An O atom (neighbours Ga at 1.93 Å (which has 5 O), In at 2.08 Å (5 O), Ga at 2.21 Å (4 O), In at 2.40 Å (6 O); 3.01 Å from the defect) at interstitial H (charge -1; as H on metal; nearest metals Ga at 1.6 Å, In at 2.1 Å, Ga at 3.0 Å, Ga at 3.1 Å and Ga at 3.4 Å) in non-crystalline In-Ga oxide of metal composition In:Ga = 2:1 was studied in LAK ΔSCF on r²SCAN geometries (remark: not checked against measurements; a learned potential made the glass; usually not the lowest form at this charge; without the cell's charged background, about 0.2 eV higher per unit of positive charge), where its core-level O 1s binding-energy shift (relative to its element's mean in the defect-free film) equals -0.38 eV.
Within r²SCAN ΔSCF on HSE06 geometries, an O atom (bonded to 1 H at 0.96 Å, 1 Si at 1.69 Å and 1 Hf at 2.40 Å; bonded to the added H; 1.0 Å into the amorphous SiO2 from the interface) at an O vacancy with added 2 H (charge +4; 0.5 Å into the amorphous SiO2 from the interface) in a stack of monoclinic HfO2(001) on amorphous SiO2 (remark: atoms' shifts narrowly missed their lab check; one small model of the interface; atoms move off their sites; the passivant doesn't stay bonded at the defect) is found to have a core-level O 1s binding-energy shift (relative to the same atom without the defect) of 4.38 eV.